Simulation summary

| formula | case | theory | remark | result |
|---|---|---|---|---|
| (100) 180° DW in the tetragonal phase of PbTiO$_{3}$ | at +1% biaxial strain across the polar axis | r2SCAN | not checked against measurements | DW energy 277.1 mJ/m²; energy barrier for domain-wall motion by one step, per unit area 291.0 mJ/m²; change in polarization across the domain wall 217.9 μC/cm2 |
| 180° DW on (31-40) in wurtzite-type GaP | an IDB* with a kink every 3½ cells, whose step moves those kinks, at -3% biaxial strain across the polar axis | LDA on r²SCAN+rVV10 geometries | not checked against measurements | DW energy 347.2 mJ/m²; energy barrier for domain-wall motion by one step, per unit area 170.5 mJ/m² |
| the 180° domain wall on (11-20) in R3c LiTaO3 | the Y wall, at -1% biaxial strain across the polar axis | r²SCAN+rVV10 | not checked against measurements | DW energy 90.4 mJ/m²; energy barrier for domain-wall motion by one step, per unit area 33.5 mJ/m²; activationless field for motion of the whole domain wall at 0 K 4.3 MV/cm; change in polarization across the domain wall 126.5 μC/cm2; domain-wall expansion (wall-normal) 1 pm; largest Bloch-like polar displacement in the wall 0.03 Å |
| 180° DW on (21-30) in wurtzite-type AlP | an IDB* with a kink every 2½ cells, whose step moves those kinks, at -3% biaxial strain across the polar axis | PBEsol | not checked against measurements | DW energy 275.3 mJ/m²; energy barrier for domain-wall motion by one step, per unit area 180.9 mJ/m²; change in polarization across the domain wall 197.8 μC/cm2 |
| the head-to-tail 90° domain wall on (101) in polar orthorhombic (Pca21) Hf0.5Zr0.5O2 | a twin that exchanges a and c, by the operation (c,b,a), cations ordered in planes that alternate along b | r²SCAN+rVV10 | not checked against measurements | DW energy 369.6 mJ/m²; barrier to translate the whole wall by one step with each O remaining in its original cation tetrahedron 148.9 mJ/m²; field needed for barrier-free propagation of the wall as a whole at T = 0 K (oxygen stays in the same cation tetrahedron) 13 MV/cm; ΔP across the domain wall with O confined to its cation tetrahedron 75.0 μC/cm2; domain-wall expansion (wall-normal) -2 pm |
| the 180° domain wall on (010) in polar orthorhombic (Pca21) HfO2 | with the tetragonal pattern kept and the polar layers shifted by half a cell, strained across the polar axis by -1.5% along a and 0% along b | HSE06 on r²SCAN+rVV10 geometries | not checked against measurements | DW energy 355.5 mJ/m²; barrier to translate the whole wall by one step with each O remaining in its original cation tetrahedron 118.6 mJ/m² |
| the 180° domain wall on (10-10) in wurtzite Al0.926Mg0.037Zr0.037N | the zigzag inversion boundary IDB*, one random arrangement of 216 sites | PBEsol on r²SCAN+rVV10 geometries | not checked against measurements | DW energy 222 mJ/m²; mean E$_{b}$ for domain wall motion by one step, wall kept flat 439 mJ/m² |
| 180° domain wall on (010) in polar orthorhombic (Pca21) Hf$_{0.75}$Zr$_{0.25}$O$_{2}$ | with the tetragonal pattern kept and the polar layers in register, cations ordered with one Zr in each 12-atom cell | HSE06 on r²SCAN+rVV10 geometries | not checked against measurements | DW energy 343.7 mJ/m²; barrier to translate the whole wall by one step with each O remaining in its original cation tetrahedron 59.8 mJ/m² |
| the 180° domain wall on (21-30) in wurtzite AlN | an IDB* with a kink every 2½ cells, whose step moves those kinks, at +1% biaxial strain across the polar axis | LDA on r²SCAN+rVV10 geometries | not checked against measurements | DW energy 286.7 mJ/m²; energy barrier for domain-wall motion by one step, per unit area 172.4 mJ/m² |
| 180° DW on (11-20) in wurtzite-type CuBr | the armchair inversion boundary, at +3% biaxial strain across the polar axis | LDA on r²SCAN+rVV10 geometries | not checked against measurements | DW energy 25 mJ/m²; energy barrier for domain-wall motion by one step, per unit area 63.1 mJ/m² |
| the 180° domain wall on (010) in polar orthorhombic (Pca21) ZrO2 | with the tetragonal pattern kept and the polar layers in register, strained across the polar axis by 0% along a and -3% along b | HSE06 on r²SCAN+rVV10 geometries | not checked against measurements | DW energy 358.2 mJ/m²; barrier to translate the whole wall by one step with each O remaining in its original cation tetrahedron 15.5 mJ/m² |
| 180° DW on (21-30) in wurtzite-type Ga$_{0.685}$Sc$_{0.315}$N | an IDB* with a kink every 2½ cells, whose step moves those kinks, one random arrangement of 216 sites | r²SCAN on r²SCAN+rVV10 geometries | not checked against measurements | DW energy 245 mJ/m² |